Simulation summary

Mn2CoGe (space group F-43m) / r2SCAN (remark: doubtful: the run may have ended in a false, metastable or unconverged electronic or spin state; without LO-TO splitting) / highest optical phonon frequency at Γ 271 cm^-1
NaIn2Br3 (space group Immm) / r2SCAN (remark: without LO-TO splitting) / highest optical phonon frequency at Γ 155 cm^-1